Simulation summary

According to rev-vdW-DF2, a Pd_Pt center in rhombohedral RhPt₃Al₄ [R3, No. 146] (1 in 12) (remark: doubtful: it includes the strain energy of another functional's geometry) has an energy of substitution of 0.21 eV.

According to optB86b-vdW, an Y_Sn center in hexagonal Ti₂Sn [P6₃/mmc, No. 194] (1 in 12) (remark: doubtful: it includes the strain energy of another functional's geometry) has an energy of substitution of 2.69 eV.

According to HSE, a C_N center (site 3 of 5) in triclinic Ga₇AlN₅As₃ [P1, No. 1] (1 in 10) (remark: doubtful: it includes the strain energy of another functional's geometry) has an energy of substitution of 0.89 eV.

According to GGA-PBEsol, a Cl_Te center in monoclinic Ag₂HgGeS₃Te [Cm, No. 8] (1 in 4) (remark: doubtful: it includes the strain energy of another functional's geometry) has an energy of substitution of -0.19 eV.

According to r²SCAN+D4+SOC, Li substituting for Au in SrAu3Ag2 [P6/mmm] (1 in 18) (remark: doubtful: it includes the strain energy of another functional's geometry) has an energy of substitution of -0.22 eV.

At the r²SCAN level, Ni substituting for Cu (site 2 of 4) in SrCa3Cu4 [P3m1] (1 in 16) shows an energy of substitution of 0.04 eV.

At the r²SCAN level, a Lu_Ba center in double perovskite barium indium tantalate (1 in 8) (remark: doubtful: it includes the strain energy of another functional's geometry) shows an energy of substitution of 2.67 eV.

At the GGA-PBEsol level, a Li_Ag center in orthorhombic LaRhAgGa₂ [Cmme, No. 67] (1 in 6) shows an energy of substitution of 0.16 eV.

According to HSE, an Au_Cu center (site 2 of 2) in triclinic MgCu₂Zn₁₀ [P1̄, No. 2] (1 in 4) has an energy of substitution of -0.27 eV.

According to HSE, a N_C center (next to 3 Mo and 1 Si) in hexagonal MoSi₂C₃ [P6₃mc, No. 186] (1 in 24) (remark: doubtful: it includes the strain energy of another functional's geometry) has an energy of substitution of -1.31 eV.

According to r²SCAN+SOC, Pd substituting for Pt (9-fold site) in HfPt2NiSi4 [Pm] (1 in 8) (remark: doubtful: it includes the strain energy of another functional's geometry) has an energy of substitution of 0.38 eV.

According to GGA-PBEsol, an As_Sc center in thortveitite-type scandium disilicate (1 in 8) has an energy of substitution of 7.31 eV.